Calculated properties

r²SCAN+DMFT at 600 K run on pyrochlore La2Ir2O7, double counting: following, kelvin: 600 finished: magnetic ions' share of the states at the poorer edge of the gap by DMFT, taken as 0 if there is no gap or a wide band sets it = 0.00 %
r²SCAN run on YZr5GeN2Te (Pmmn, no. 59) finished: density = 7.07 g/cm³, cohesive energy = 6.07 eV/atom, states at Fermi level = 0.361 per eV per atom